Simulation summary

ordered Cd0.5Zn0.5Sn0.5Ge0.5O3 (R3) was studied in PBE0@PBE, where its calculated widest gap near the Fermi level equals 3.758 eV and its calculated gap between filled and empty levels equals 3.758 eV.
Within HSE03, CsRbSnI6 (F-43m) is found to have a calculated widest gap near the Fermi level of 2.126 eV and a calculated gap between filled and empty levels of 0.460 eV.